Computed values

Boltzmann equation in PET-OMat, on a structure that the potential relaxed and DFT didn't run on Cu3ZnV4O14 (P1), temperature: 300 (remark: without scattering by spins) finished: average lattice thermal conductivity at room temperature from the Boltzmann transport equation with a machine-learned potential = 1.31 W/m-K, κ_ph at room temperature along the most thermally conductive direction, from the BTE using a machine learning potential (MLP) = 1.69 W/m-K, smallest eigenvalue of κ_lat (ML potential, phonon BTE, T = 300 K) = 0.73 W/m-K, MLIP-based Boltzmann-transport lattice thermal conductivity anisotropy (highest/lowest direction) at room temperature = 2.30, mean phonon thermal conductivity κ_ph at room temperature for isotopically pure material (Boltzmann transport, machine-learned force field) = 1.31 W/m-K, lattice thermal conductivity along the a axis at room temperature from the Boltzmann transport equation with a machine learning interatomic potential = 1.28 W/m-K
r2SCAN+U run on K₄CuTeO₆ (P1̄, No. 2) finished: cell volume per atom = 15.0 Å3/atom
r2SCANh run on LaB₃O₆ (C2/c, No. 15) finished: computed smallest valence-to-conduction band separation at the same k-point = 6.93 eV, computed band gap including spin-orbit coupling = 6.91 eV, density ρ = 4.23 g/cm3, energy relative to the most stable decomposition products = 7 meV atom⁻¹ [experiment: density 4.219 g/cm³ (single crystal, calculated from X-ray cell)]
r2SCAN+rVV10 run on Cd2SeS (R3m) finished: κ_ph,a (300 K, r2SCAN BTE) = 5.94 W/m-K, κ_L along b at room temperature (r2SCAN, phonon BTE) = 5.94 W/m-K, c-axis κ_lat at room temperature from first-principles Boltzmann transport (r²SCAN) = 6.01 W/m-K, phonon mean free path at 50% cumulative lattice thermal conductivity at room temperature (BTE, r2SCAN) = 96.8 nm, r2SCAN-BTE orientationally averaged lattice thermal conductivity at room temperature in the isotopically pure limit = 6.09 W/m-K, r2SCAN BTE 4ph share of heat-carrying phonon scattering at room temperature = 42.0 %
PBE0 run on In₂SiO₅ (Pnnm, No. 58) finished: electronic dielectric constant = 2.99, lowest Γ-point optical vibrational wavenumber = 69 cm^-1, highest Γ-point phonon frequency including LO–TO splitting = 1004 cm^-1
DFT-r2SCAN run on CaZrAs₂ (I4₁/amd, No. 141), spin-orbit: if heavy finished: logarithmic average phonon frequency ω_log = 14.6 meV, r2SCAN λ⟨ω²⟩ with spin-orbit correction where applied = 65 meV²
r2SCAN+rVV10 run on LaAs₂ (P2₁/c, No. 14) finished: net spin moment = 0.00 Bohr magnetons per atom
anisotropic Eliashberg theory in PBEsol run on KCo₂P₂ (I4/mmm, No. 139) finished: superconducting transition temperature from anisotropic Eliashberg theory = 0.0 K
r2SCAN+rVV10, from the Fermi surface run on Cs₂HgSbBr₆ (Fm3̄m, No. 225) finished: direction-averaged plasma frequency = 2.60 eV
r2SCAN+rVV10 run on Cd₃Ta₆O₁₁ (P3̄m1, No. 164) finished: bulk modulus B_0 = 193 GPa
DFT-r2SCAN run on PdAg3 (I4/mmm) finished: cell volume per atom = 16.6 Å3/atom
rev-vdW-DF2 run on Pr₄Ge₂Cl₃ (P3̄m1, No. 164) (remark: 4f moments left out) finished: net spin moment = 0.00 Bohr magnetons per atom
Meep, on r2SCAN run on Fe3Si (Pm-3n) finished: dense-line contrast of the mask = 97.4 %, mask-induced best-focus difference between two pitches = 5.8 nm
DFT-r2SCAN run on CsCl-type DyZn finished: density ρ = 8.50 g/cm3, energy relative to the most stable decomposition products = -23 meV atom⁻¹, DOS at E_F = 1.06 per eV per atom
DFT-HSE06 run on Gd₃Sc₅O₁₂ (Ia3̄d, No. 230) finished: computed smallest valence-to-conduction band separation at the same k-point = 5.57 eV, computed band gap including spin-orbit coupling = 5.53 eV
DFT-HSE06 run on GaAl₃O₆ (P1̄, No. 2) finished: cell volume per atom = 9.6 Å3/atom